Calculated properties

Crystal	System	Method	Remark	Result
gaseous Fe(O2CH)2	name: bis(formato)iron	ωB97M-V//ωB97X-D3(BJ)	-	Fe(3d) character of the hole left by vertical ionisation 93 %; O(2p) character of the hole left by vertical ionisation 4 %; r_rms of the orbital vacated on vertical ionisation 0.9 angstrom
gaseous Fe(NO)2	name: dinitrosyliron	ωB97M-V//ωB97X-D3(BJ)	spin-contaminated; not a one-electron transition, so may not be a spectrum's first strong band	Fe(3d) character of the hole left by vertical ionisation 76 %; Fe(4s) character of the hole left by vertical ionisation 20 %; r_rms of the orbital vacated on vertical ionisation 1.0 angstrom
gaseous FeH2(CO)	name: carbonyldihydridoiron	ωB97M-V//ωB97X-D3(BJ)	a ground state's spin is unsure	Fe(3d) character of the hole left by vertical ionisation 94 %; r_rms of the orbital vacated on vertical ionisation 1.0 angstrom
gaseous Fe(CO)3(SMe2)	name: tricarbonyl(dimethyl sulfide)iron	ωB97M-V//ωB97X-D3(BJ)	a ground state's spin is unsure	Fe(3d) character of the hole left by vertical ionisation 59 %; C(2p) character of the hole left by vertical ionisation 20 %; O(2p) character of the hole left by vertical ionisation 15 %; r_rms of the orbital vacated on vertical ionisation 1.6 angstrom
gaseous FeCpMe(CO)	name: carbonyl(cyclopentadienyl)(methyl)iron	ωB97M-V//ωB97X-D3(BJ)	-	Fe(3d) character of the hole left by vertical ionisation 85 %; C(2p) character of the hole left by vertical ionisation 6 %; O(2p) character of the hole left by vertical ionisation 4 %; r_rms of the orbital vacated on vertical ionisation 1.2 angstrom
gaseous FeH(CO)3	name: tricarbonylhydridoiron	ωB97M-V//ωB97X-D3(BJ)	-	Fe(3d) character of the hole left by vertical ionisation 88 %; O(2p) character of the hole left by vertical ionisation 6 %; C(2p) character of the hole left by vertical ionisation 6 %; r_rms of the orbital vacated on vertical ionisation 1.1 angstrom
gaseous FeCpEt(CO)	name: carbonyl(cyclopentadienyl)(ethyl)iron	ωB97M-V//ωB97X-D3(BJ)	a ground state's spin is unsure	Fe(3d) character of the hole left by vertical ionisation 87 %; C(2p) character of the hole left by vertical ionisation 8 %; r_rms of the orbital vacated on vertical ionisation 1.1 angstrom
gaseous FeBr2(CO)	name: dibromo(carbonyl)iron	ωB97M-V//ωB97X-D3(BJ)	-	Fe(3d) character of the hole left by vertical ionisation 94 %; r_rms of the orbital vacated on vertical ionisation 0.9 angstrom
gaseous FeBr(CO)2	name: bromodicarbonyliron	ωB97M-V//ωB97X-D3(BJ)	a ground state's spin is unsure	Fe(3d) character of the hole left by vertical ionisation 62 %; C(2p) character of the hole left by vertical ionisation 16 %; O(2p) character of the hole left by vertical ionisation 10 %; Br(4p) character of the hole left by vertical ionisation 6 %; r_rms of the orbital vacated on vertical ionisation 1.6 angstrom